crystal & symmetry & case & theory & remark & result \\
\hline
zinc-blende InP & F4̄3m & Co_In, defect density 1e20 cm-3, -1 charge state, 3 unpaired spins, electron-phonon scattering not included & PBEsol (partly with r²SCAN force constants) + T-matrix and Boltzmann transport & the same calculation in r2SCAN missed its lab check on dopants that give free carriers; the defect's scattering is probably a little low; leaves out scattering by the defect's spin or reorientation & mean phonon-defect scattering rate from the force-constant change alone (0.5 THz) 0.013 ns⁻¹; mean phonon-defect scattering rate from the force-constant change alone (1 THz) 0.47 ns⁻¹; mean phonon-defect scattering rate from the force-constant change alone (1.5 THz) 7.8 ns⁻¹; mean phonon-defect scattering rate from the force-constant change alone (2 THz) 44 ns⁻¹; mean phonon-defect scattering rate from the force-constant change alone (3 THz) 9.5 ns⁻¹ \\
amorphous SiO₂ (4.1 OH/nm²) & - & etch step (*O)3Si(OH) + HF(g) → (*O)3SiF + H2O(g) (HF replacing OH), site with one Si atom initially bonded to four O atoms (1.60, 1.63, 1.64, 1.64 Å), 1.45 nm² surface cell & RPBE//r²SCAN+rVV10 & not checked against measurements; one patch of a glass that a learned potential made; one site of one small amorphous model; the surface is metastable, as it has a lower form & adsorption energy before reaction (negative if bound) -0.28 eV; reaction energy (from the separated reactants to the separated products) -0.34 eV; reaction energy (from the separated reactants to the separated products, at the best site found) -0.36 eV; reaction energy (from the separated reactants to the adsorbed products, before desorption) -0.01 eV; desorption energy of the gaseous product -0.33 eV \\
reduced-density amorphous InGaZnO₄ (ρ = 4.75 g cm⁻³) & - & O atom (bonded to 1 In and 2 Ga; 2.98 Å from the defect) at an O vacancy holding two H (charge 0; as two H on metals; the missing O was bonded to 1 In, 1 Ga and 1 Zn; nearest metals Ga at 2.0 Å, Zn at 2.2 Å, In at 2.2 Å, Ga at 3.0 Å and Zn at 3.7 Å) & r²SCAN & not checked against measurements; a learned potential made the glass; with the core hole its sign may differ & initial-state O 1s binding-energy shift (relative to its element's mean in the defect-free film) 0.07 eV; initial-state O 1s binding-energy shift (relative to the same atom without the defect) -0.03 eV \\
a-In–Ga–Zn–O with cation ratio In:Ga:Zn = 2:1:1 & - & O atom (of a hydroxyl; neighbours Ga at 1.87 Å (which has 4 O), Ga at 1.94 Å (6 O); H at 1.007 Å; 1.01 Å from the defect) at interstitial H (charge +1; as a hydroxyl; nearest metals Ga at 2.3 Å, In at 2.4 Å, Ga at 2.5 Å, Ga at 2.8 Å and In at 3.0 Å) & LAK with a full core hole on r²SCAN geometries & such values missed their lab check; a learned potential made the glass & shift of the onset of the O K-edge absorption (relative to the same atom without the defect) 1.85 eV; shift of the centroid of the O K-edge absorption (relative to the same atom without the defect) 1.10 eV \\
bare TiN(100) surface & - & O atom (in CO; bonded to C) of the adsorbed product of the step Ru(dmbd)(CO)3 → Ru(dmbd)(CO)2* + CO* (dmbd = 2,3-dimethylbutadiene), θ = 0.86 nm⁻² & RPBE ΔSCF on r²SCAN+rVV10 geometries & its lab check passed, but had no case like this; the product may have lower forms & core-level O 1s binding energy (from the Fermi level, calibrated to one measured line) 532.89 eV \\
gaseous BiF2 & - & name: bismuth difluoride & ωB97X-D3(BJ) & - & Bi-F distance (center to ligand) 2.007 Å; F-Bi-F angle 96 degrees \\
first transition state in the aqueous cleavage of the Zn-O bond of Zn(OH)(H2O)2-OIn(OH)2(H2O) (a cluster model of an oxide of In, Ga, Zn or Sn, such as IGZO or ITO) by HCl & - & 3 further explicit waters, etchant at 1 mol/L, its parts already together, a path on which the metal first binds the new group; at this point: Zn-Cl forms & B3LYP-D4/C-PCM & - & Zn-O distance (bond to the leaving group) 1.966 Å; magnitude of the imaginary frequency 76 cm-1; Zn-Cl distance (forming bond) 3.043 Å; angle between the forming bond and the bond to the leaving group 75 degrees \\
OH-terminated amorphous HfO₂ (6.7 OH nm⁻²) & - & reaction O-H* + HfCl4 → O-HfCl3* + HCl at a full inhibitor layer of hexanethiol (bound by HexSH + OH* → C6H13S* + H2O; 4.2 per nm²), less one molecule per cell,, cell footprint 1.19 nm², gas pressure set to 10 Pa & transition-state theory on optB88-vdW//r²SCAN+rVV10 & not checked against measurements; a higher saddle may lie on the way; an unconfirmed saddle; one patch of a glass that a learned potential made; with estimated vibrations & Arrhenius activation energy of the reaction from the adsorbed state (250 °C) 0.66 eV; log10 of the rate constant of the reaction from the adsorbed state in s⁻¹ (250 °C) 6.7; log10 of the reverse rate constant in s⁻¹ (250 °C) 10.1; log10 of the reaction probability per collision (250 °C) 0.0 \\
wurtzite OZn & P6₃mc & As_O, q = +1, S = 1, approximate C1 symmetry & r²SCAN on HSE06 geometries & - & net spin on all the As atoms 1.02 electrons; net spin on all the O atoms 0.62 electrons; net spin on all the Zn atoms 0.36 electrons \\
gas-phase dissociative electron attachment e⁻ + AlH2(NEtMe2) → AlH(NEtMe2)⁻ (as loosely held pieces) + H & - & - & B2GP-PLYP-D3(BJ)//ωB97X-D3(BJ) & not checked against measurements & thermochemical threshold energy at 0 K 2.92 eV \\
CH₃NC(CH₃)NCH₂ on Co/Si-terminated CoSi(100) & - & - & rev-vdW-DF2 & - & zero-point energy change on adsorption 0.07 eV; net Bader charge on the adsorbate -0.91 e; work function change on adsorption (one adsorbate per 1.17 nm²) -0.80 eV; highest harmonic wavenumber of the adsorbate 3054 cm-1 \\
wurtzite-structure GaN containing 4.17 at.% beryllium and 4.17 at.% titanium relative to total cations & - & zero pressure, one Ga₄₄Be₂Ti₂N₄₈ SQS, single-domain state & GGA-PBEsol & not checked against measurements & piezoelectric constant e33 0.74 C/m²; piezoelectric constant e31 -0.38 C/m²; piezoelectric constant e15 -0.25 C/m²; piezoelectric constant e31,f of a clamped film -0.58 C/m² \\
W in place of one Rh atom 0.7 Å below the stepped Rh(211) surface & - & - & rev-vdW-DF2 & - & height of W above the clean surface's top atoms -0.78 Å; displacement of W from the lattice site 0.08 Å; distance from W to the nearest Rh 2.57 Å; Bader charge of W 0.99 e; largest displacement of a host atom 0.05 Å \\
Ru(0001) with 6.0 Cl per nm² on its terrace & - & etch step *RuO + *Cl → RuOCl(g) (the Ru is an adatom, and takes Cl from the terrace), 1.01 nm² cell & RPBE//r²SCAN+rVV10 & not checked against measurements; a structure isn't fully relaxed; other bonds change too; the open-shell product is less sure; the product is barely a minimum & desorption energy of the gaseous product 2.89 eV \\
SiBr₃* → SiBr₂* + Br* on the Si/Ti-terminated C54-TiSi₂(131) surface (lattice parameters a < b < c) & - & - & harmonic transition-state theory on r²SCAN+rVV10//rev-vdW-DF2 & the same calculation in rev-vdW-DF2 missed its lab check on barriers; a reactant or product has no intact minimum; further bonds break past the saddle & log10 of the forward rate constant in s⁻¹ (200 °C) 11.5; log10 of the forward rate constant in s⁻¹ (300 °C) 11.8; log10 of the forward rate constant in s⁻¹ (400 °C) 11.9 \\
the reaction CH2OH* → CHOH* + H* on Mo(111) & - & - & r²SCAN+rVV10//rev-vdW-DF2 & not checked against measurements & reaction energy (each species adsorbed separately) -0.01 eV \\